Simulation summary

YZrRe₄ (P6₃mc, #186)
functional: the RPA on formation and cohesion (on r2SCAN's orbitals)
cohesive energy E_coh from ACFDT-RPA: 7.23 eV/atom

CsIrPtSi2 (I-4m2)
functional: DFT (r2SCAN)
crystal density: 7.83 g/cm^3
E_hull (compound itself excluded from the hull): 68 meV atom⁻¹
cohesive energy Ec: 5.13 eV/atom
density of states at the Fermi energy: 0.22 per eV per atom

LaZrO₃ (Pnma, #62)
functional: DFT (r2SCAN)
shear modulus μ: 58 GPa
Young's modulus of elasticity: 157 GPa

Al (I4̄3m, #217)
functional: DFT (r2SCAN)
ΔEf: 0.07 eV/atom

MgZn2-type ZrOs₂ (202̄1)
functional: DFT (r2SCAN)
surface energy: 2.92 J m-2

CsSc₃O₅ (Amm2, #38)
functional: DFT (r2SCAN)
ΔEf: -3.38 eV/atom

Nb₂WMo₂O₁₄ (C2/c, #15)
functional: hybrid DFT (HSE06)
calculated energy band gap: 3.34 eV

KNbTe2 (P63/mmc), (10-11) surface
functional: r2SCAN+rVV10
surface energy: 0.55 J m-2

Sr₂SnSe₃ (C2/m, #12)
functional: r2SCAN+rVV10
ΔEf: -1.70 eV/atom

RhSF (001) (P4₂/mmc, #131)
functional: DFT (r2SCAN)
IP: 4.86 eV

Fe2P-type Pt₂Ge
functional: DFT (r2SCAN)
atomic volume: 15.5 Å3/atom

HfNb2O7 (Pa-3), (100) surface, on: cation
functional: DFT (r2SCAN)
adsorption energy E_ads of H₂O on a surface metal or metalloid cation: -1.36 eV
adsorption energy E_ads of NH₃ on a surface metal or metalloid cation: -1.40 eV
H₂O adsorption energy minus NH₃ adsorption energy on a metal/metalloid cation: 0.03 eV

MgBeSi₂P₄ (I4̄, #82)
functional: LAK
ΔEf: -0.44 eV/atom

Ti₅Ge₄ (P6₃/mcm, #193)
functional: DFT (r2SCAN)
crystal density: 6.24 g/cm^3
cohesive energy Ec: 5.04 eV/atom
density of states at the Fermi energy: 0.534 per eV per atom

FePd5 (Cmmm), neutral Fe vacancy, Fe-rich
functional: DFT (r2SCAN)
formation energy E_f: 1.86 eV

LiCuZnSiS4 (I-4), (211) surface
functional: DFT (r2SCAN)
surface energy: 0.61 J m-2

Fe₅Sb₄ (I4/m, #87)
functional: DFT (r2SCAN)
atomic volume: 18.9 Å3/atom

Lu3Hf13AsTe31 (P3m1)
functional: DFT (r2SCAN)
shear modulus μ: 13 GPa
Young's modulus of elasticity: 32 GPa

TiTaN2 (P63/mmc)
functional: DFT (r2SCAN)
remark: the magnetic order is undecided
maximum magnetic moment on an individual atom: 0.28 Bohr magnetons
magnetization: 0.13 T
magnitude of the spin polarization at the Fermi level: 5 %
energy change from FM to the most stable non-FM ordering: 2.5 meV per magnetic atom

WAl₃ (C2/m, #12)
functional: DFT (r2SCAN)
crystal density: 7.31 g/cm^3
E_hull (compound itself excluded from the hull): 41 meV atom⁻¹
cohesive energy Ec: 4.84 eV/atom
density of states at the Fermi energy: 0.32 per eV per atom

LiCaMnV2(PO4)3 (Cc)
functional: r2SCAN+U
atomic volume: 11.4 Å3/atom

BaPt5 (P6/mmm), (11-20) surface
functional: DFT (r2SCAN)
surface energy: 1.50 J m-2

Fe₁₇O₁₈ (P1̄, #2)
functional: r2SCAN+U+rVV10
shear modulus μ: 66 GPa
Young's modulus of elasticity: 175 GPa

orthorhombic NiGe, dilute Se impurity
functional: DFT (r2SCAN)
solution energy of Se on the Ge site: 0.30 eV
solution energy of Se on the Ge site at saturation: 0.75 eV
change in supercell volume on replacing one germanium atom with selenium: 3.5 Å3
Se–vacancy binding energy for Se on the Ge site: 0.49 eV